Computed values

Q: What does r²SCAN give for CrNb12O10 (#107)?
A: The formation energy per atom is -1.90 eV per atom.

Q: What does r²SCAN give for CrAgGe2 (P4/mmm)?
A: The formation energy per atom is 0.10 eV per atom.

Task: estimate the r²SCAN result for AlSi6 (#25).
Answer: formation energy per atom 0.03 eV per atom

Q: What does r2SCAN+rVV10 give for NbSe (niobium monoselenide) (#129)?
A: The formation energy per atom is -0.67 eV per atom.

Task: estimate the r²SCAN result for LaCuS2 (#156).
Answer: formation energy per atom -1.57 eV per atom

Task: estimate the r2SCAN+U result for TiNb2O5 (#148).
Answer: formation energy per atom -2.91 eV per atom

Task: estimate the r²SCAN result for Fe4CoPd3 (#229).
Answer: formation energy per atom 0.00 eV per atom

Task: estimate the r²SCAN result for CaCuZnMnSe4 (#7).
Answer: formation energy per atom -0.93 eV per atom

Task: estimate the r²SCAN result for V3Fe5Zn2 (#123).
Answer: formation energy per atom -0.10 eV per atom

Q: What does r2SCAN+U give for K2MnO4 (potassium manganate) (#62)?
A: The formation energy per atom is -1.69 eV per atom.
Measurements on it find a formation enthalpy of -1180 kJ/mol, or -1.747 eV/atom (orthorhombic).

Task: estimate the r²SCAN result for Ca2MgBe6Al3As9 (P63).
Answer: formation energy per atom -0.57 eV per atom

Task: estimate the r2SCAN+rVV10 result for LaMnBi (#11).
Answer: formation energy per atom -0.54 eV per atom

Task: estimate the r²SCAN result for Au2(O2)F6 (#2).
Answer: formation energy per atom -0.93 eV per atom

Q: What does r²SCAN give for Ti2Ga2N (#8)?
A: The formation energy per atom is -1.04 eV per atom.

Task: estimate the r²SCAN result for MoPdAg2 (#11).
Answer: formation energy per atom -0.03 eV per atom

Task: estimate the r²SCAN result for Zr5FeAu2 (#166).
Answer: formation energy per atom -0.24 eV per atom

Q: What does r2SCAN+U give for Cu2Mg3O5 (#5)?
A: The formation energy per atom is -2.12 eV per atom.

Q: What does r2SCAN+rVV10 give for NiZrSe5 (#11)?
A: The formation energy per atom is -0.83 eV per atom.

Task: estimate the r²SCAN result for SrMgIn2O5 (#63).
Answer: formation energy per atom -2.35 eV per atom

Task: estimate the r²SCAN result for Tl3PbNi4O14 (#166).
Answer: formation energy per atom -0.88 eV per atom

Task: estimate the r2SCAN+rVV10 result for Cu2O(SeO3) (copper oxyselenite) (#198).
Answer: formation energy per atom -0.81 eV per atom

Task: estimate the r2SCAN+rVV10 result for LiGa(CO3)2·10H2O (#2).
Answer: formation energy per atom -1.24 eV per atom

Q: What does r²SCAN give for BaSO4 (barium sulfate) (#141)?
A: The formation energy per atom is -2.41 eV per atom.
As measured, BaSO4 (barite, Pnma) has a formation enthalpy of -1465 kJ/mol, or -2.531 eV/atom (298 K).

Q: What does r²SCAN give for YNi2Au3 (Imm2)?
A: The formation energy per atom is -0.44 eV per atom.